Computed values

We ran r2SCAN+rVV10 on trigonal CuBiSb₂ (copper bismuth antimonide) (P3̄, trigonal) and found that its crystallographic density Dx is 7.91 g/cm3, its ΔE vs. competing phases is 77 meV per atom, its cohesive energy per atom is 3.00 eV atom⁻¹ and its N(EF) is 0.24 per eV per atom.
We ran r²SCAN on Mn2Fe5GaN8 (I-4m2) and found that its crystallographic density Dx is 5.36 g/cm3, its cohesive energy per atom is 4.68 eV atom⁻¹ and its N(EF) is 0.259 per eV per atom.
We ran r2SCAN+U+rVV10 on triclinic V₂OCl₄ (P1̄, triclinic) and found that its crystallographic density Dx is 3.01 g/cm3 and its ΔE vs. competing phases is 62 meV per atom.
When Co3B2 (P4/mbm) is calculated with r²SCAN, the crystallographic density Dx is 7.91 g/cm3, the ΔE vs. competing phases is 116 meV per atom, the cohesive energy per atom is 5.43 eV atom⁻¹ and the N(EF) is 0.55 per eV per atom.
When orthorhombic YCrNbO₆ (yttrium chromium niobium oxide) (Pmn2₁, orthorhombic) is calculated with r2SCAN+U, the crystallographic density Dx is 5.32 g/cm3 and the ΔE vs. competing phases is 72 meV per atom.
When monoclinic YScHfSe₅ (yttrium scandium hafnium selenide) (C2, monoclinic) is calculated with r2SCAN+rVV10, the crystallographic density Dx is 5.59 g/cm3 and the cohesive energy per atom is 5.45 eV atom⁻¹.
When rhombohedral La₃SbTe₃ (R3c, rhombohedral) is calculated with r2SCAN+rVV10, the crystallographic density Dx is 6.75 g/cm3, the ΔE vs. competing phases is -16 meV per atom and the cohesive energy per atom is 5.06 eV atom⁻¹.
We ran r²SCAN on Au4ZrO4 (R-3m) and found that its crystallographic density Dx is 12.04 g/cm3, its ΔE vs. competing phases is 370 meV per atom and its cohesive energy per atom is 4.35 eV atom⁻¹.
When triclinic AuSnBO₄ (P1, triclinic) is calculated with r2SCAN+rVV10, the crystallographic density Dx is 7.77 g/cm3, the ΔE vs. competing phases is 99 meV per atom, the cohesive energy per atom is 5.25 eV atom⁻¹ and the N(EF) is 0.08 per eV per atom.
We ran r2SCAN+U on triclinic Ni₂Al₂O₅ (nickel aluminum oxide) (P1̄, triclinic) and found that its crystallographic density Dx is 4.92 g/cm3 and its ΔE vs. competing phases is 27 meV per atom.
We ran r2SCAN+U on cubic TlLaCu₆O₈ (thallium lanthanum copper oxide) (Fm3̄m, cubic) and found that its crystallographic density Dx is 6.70 g/cm3.
When Zn2BeIn4Te9 (C2) is calculated with r2SCAN+rVV10, the crystallographic density Dx is 5.63 g/cm3, the ΔE vs. competing phases is 18 meV per atom and the cohesive energy per atom is 2.98 eV atom⁻¹.
When PtSi2 (Fm-3m) (no spin) is calculated with r²SCAN, the crystallographic density Dx is 8.71 g/cm3, the cohesive energy per atom is 5.43 eV atom⁻¹ and the N(EF) is 0.246 per eV per atom.
When KCaFeRu3P4 (Pmm2) is calculated with r²SCAN, the crystallographic density Dx is 5.24 g/cm3, the ΔE vs. competing phases is 27 meV per atom, the cohesive energy per atom is 4.80 eV atom⁻¹ and the N(EF) is 0.29 per eV per atom.
We ran r²SCAN on tetragonal BaCuTeF (P4/nmm, tetragonal) and found that its crystallographic density Dx is 6.27 g/cm3, its ΔE vs. competing phases is -10 meV per atom and its cohesive energy per atom is 4.41 eV atom⁻¹.
When hexagonal DyFeO₃ (P6₃cm, hexagonal) is calculated with r²SCAN, the crystallographic density Dx is 7.12 g/cm3 and the ΔE vs. competing phases is 25 meV per atom. In the lab, DyFeO3 (orthorhombic perovskite, Pnma) shows a density of 7.84 g/cm³.
When SrTi2H6 (P-1) is calculated with r²SCAN, the crystallographic density Dx is 3.29 g/cm3, the ΔE vs. competing phases is 49 meV per atom, the cohesive energy per atom is 3.33 eV atom⁻¹ and the N(EF) is 0.23 per eV per atom.
We ran r²SCAN on trigonal La₂HfO₄ (lanthanum hafnium oxide) (P3m1, trigonal) and found that its crystallographic density Dx is 7.06 g/cm3, its ΔE vs. competing phases is 83 meV per atom, its cohesive energy per atom is 7.06 eV atom⁻¹ and its N(EF) is 0.07 per eV per atom.
When tetragonal W₂CuSn intermetallic (P4/nmm, tetragonal) is calculated with r²SCAN, the crystallographic density Dx is 13.74 g/cm3, the ΔE vs. competing phases is 277 meV per atom, the cohesive energy per atom is 5.50 eV atom⁻¹ and the N(EF) is 0.25 per eV per atom.
We ran r²SCAN on hexagonal AlGe₃N₅ (P6₃/mmc, hexagonal) and found that its crystallographic density Dx is 4.76 g/cm3, its ΔE vs. competing phases is 196 meV per atom and its cohesive energy per atom is 4.65 eV atom⁻¹.
When MgAl2TiO6 (Pna21) is calculated with r2SCAN+rVV10, the crystallographic density Dx is 3.76 g/cm3, the ΔE vs. competing phases is 14 meV per atom and the cohesive energy per atom is 6.45 eV atom⁻¹.
When orthorhombic HfAl₃Si (hafnium aluminum silicide) (Pmmm, orthorhombic) is calculated with r²SCAN, the crystallographic density Dx is 5.68 g/cm3, the ΔE vs. competing phases is 34 meV per atom, the cohesive energy per atom is 4.68 eV atom⁻¹ and the N(EF) is 0.26 per eV per atom.
When monoclinic Ba₂CuCoN₂ (barium copper cobalt nitride) (P2₁/m, monoclinic) is calculated with r²SCAN, the crystallographic density Dx is 5.61 g/cm3, the ΔE vs. competing phases is 14 meV per atom and the cohesive energy per atom is 4.22 eV atom⁻¹.
We ran r2SCAN+U on monoclinic SrMn₃O₄ (strontium manganese oxide) (Cc, monoclinic) and found that its crystallographic density Dx is 4.67 g/cm3 and its ΔE vs. competing phases is 109 meV per atom.